Computed values

HISS predicts that the (110) surface of Cs₂MnBr₆ (cesium manganese bromide) (space group Fm-3m, No. 225) (11.2-Å-thick slab) (remark: doubtful: it includes the strain energy of another functional's geometry) has a surface energy of 0.09 J/m^2.
PET-OMat-S (machine-learned potential) gives the Co-Ni-Cu compound CoNi₃Cu₂ (space group P4mm, No. 99) (remark: without LO-TO splitting) a highest-frequency Γ mode without LO–TO splitting of 284 cm-1.
DFT (r2SCAN) predicts that the (100) surface of AlB₂P₂As (space group C2, No. 5) (15.4-Å-thick slab) has a theoretical electronic band gap of 0.77 eV.
PET-OMAD-S (machine-learned potential) gives Sn substituting for Zr (site 1 of 2) in Zr4C2TeSe (space group P-6m2) (1 in 16) an energy of substitution of 4.84 eV.